With PBEsol on HSE06 geometries, we obtain for Al-site Fe in alpha-Al2O3 (charge -2, spin 3/2, about C3 symmetry, nucleus: Al with 6 O at 1.89 to 1.93 Å, 2.77 Å from the atom with the most spin) a quadrupole coupling eQVzz/h of ²⁷Al of 1.32 MHz and a net spin on the atom (in its Voronoi cell) of 0.002 electrons. Calculations on an Al monovacancy neighboring interstitial H in AlN (charge 0, spin 1, about Cs symmetry, nucleus: Al with 4 N at 1.87 to 1.89 Å, 1.87 Å from the atom with the most spin, mean of 2 alike, the higher in isotropic coupling's size of 2 such) with PBEsol on HSE06 geometries yield a quadrupole coupling eQVzz/h of ²⁷Al of 2.53 MHz and a net spin on the atom (in its Voronoi cell) of 0.002 electrons.